{"formula": "titanium dioxide (TiO2)", "case": "(110)-oriented film, roughly 10 Å in thickness, outermost O sites occupied by Se", "xc": "LDA", "remark": "doubtful", "mean density of states in a window of roughly ±0.2 eV centred on EF [states/eV per atom]": 0.302, "spin polarization around the Fermi energy [%]": 18.94}